Simulation summary

Crystal & Symmetry & Case & Method & Remark & Surface formation energy [J/m^2] \\
\hline
cubic BSb(110) surface & - & 5.5 Å film & r²SCAN & - & 1.32 \\
AgNiCuAl(110) surface & P4mm, #99 & 8.2 Å film & r²SCAN & doubtful: it includes the strain energy of another functional's geometry & 1.42 \\
Re$_{2}$N(10$\bar{1}$0) surface & P6$_{3}$/mmc, #194 & 7.4 Å film & GGA-PBEsol & - & 3.08 \\
Cu2Al5 & P-1 & (010) surface, 11.3 Å film & MACE-MPA-0 (machine-learned potential) & doubtful & 0.82 \\
ReRu$_{3}$(0001) surface & P6$_{3}$/mmc, #194 & 6.4 Å film & optB88-vdW & doubtful: it includes the strain energy of another functional's geometry & 2.88 \\
rock-salt CaSe(001) surface & - & 14.7 Å film & GGA-PBEsol & - & 0.43 \\
TiIn & P4/mmm & (110) surface, 4.2 Å film & GGA-PBE & doubtful: it includes the strain energy of another functional's geometry & 1.18 \\
Zn$_{2}$STe(11$\bar{2}$0) surface & P3m1, #156 & 4.0 Å film & PET-OMat-S (machine-learned potential) & - & 0.12 \\
SnGeO4 & Cmmm & (010) surface, 6.6 Å film & GGA-PBEsol & - & 0.98 \\
LiAlO$_{2}$(001) surface & P4$_{1}$2$_{1}$2, #92 & 11.0 Å film & RPBE & doubtful: it includes the strain energy of another functional's geometry & 1.65 \\
NiAgCu$_{4}$(010) surface & Cm, #8 & 3.7 Å film & GGA-PBE & - & 1.37 \\
ScAlN2 & R-3m & (11-20) surface, 4.5 Å film & DFT-LDA & doubtful: it includes the strain energy of another functional's geometry & 3.40 \\
rhombohedral Al$_{4}$C$_{3}$(11$\bar{2}$0) surface & R$\bar{3}$m, #166 & 6.7 Å film & GGA-PBE & - & 1.78 \\
CdScInO$_{4}$(11$\bar{2}$0) surface & R3m, #160 & 5.2 Å film & r²SCAN & - & 1.22 \\
ZrTiSi2 & Pmn21 & (010) surface, 13.5 Å film & PET-OMat-S (machine-learned potential) & - & 2.20 \\
PtAu$_{3}$(010) surface & C2/m, #12 & 5.7 Å film & GGA-PBEsol & - & 1.51 \\